At the PBEsol+D3 level, ordered Mg₀.₅Hg₀.₅S (1 1 0) in Pmc2₁ (10.6 Å thick layer) shows an ionization energy of 6.14 eV.
According to LDA, the (100) surface of PtNi2Cu5 in I4/mmm (5.4 Å film) has a density of states within about 0.2 eV of the Fermi level of 1.052 states/eV per atom, a spin polarisation near the Fermi level of -59.35 % and a largest spin moment on one atom of 0.411 μB.
At the MACE-MPA-0 (machine-learned potential) level, SrZnRhSn₂ (1 0 0) in P4/nmm (6.9 Å thick layer) shows a surface energy of 0.72 J/m².
At the r²SCAN level, the (010) surface of Li5NBr2 in Immm (12.0 Å film) shows an electron affinity of 1.57 eV.
According to GGA-PBEsol, a manganese-on-nickel substitution (Mn_Ni) in NiAgCu₂Al₆ in P3m1 (site fraction 1/4) has a density of states within about 0.4 eV of the Fermi level of 0.246 states/eV per atom.
According to r²SCAN, TaZn₈ (1 0 0) in I4/mmm (12.3 Å thick layer) has a density of states within about 0.2 eV of the Fermi level of 0.355 states/eV per atom.
According to r²SCAN, a silicon-on-germanium substitution (Si_Ge) (next to 6 Pd and 3 Sc) in ScPdGe in P31m (site fraction 1/9) has a substitution energy of -0.28 eV.
According to MS1, LaAg₂SnGe in I4mm has a density of states within about 0.4 eV of the Fermi level of 0.265 states/eV per atom.
According to r2SCAN+SOC, Tl₂ZnSiTe₄ in I4̄2m has a theoretical smallest direct gap of 0.677 eV.
At the GGA-PBEsol level, ZrIrCuAl (1 1 0) in F4̄3m (8.9 Å thick layer) shows a density of states within about 0.2 eV of the Fermi level of 0.605 states/eV per atom.
According to GGA-PBEsol, In₃Al₂PAs₄ in Imm2 has a formation energy of -0.29 eV per atom.
At the TASK level, a lead-on-titanium substitution (Pb_Ti) in Ti₂AlN MAX phase (with 6.25% lead) shows a density of states within about 0.4 eV of the Fermi level of 0.394 states/eV per atom.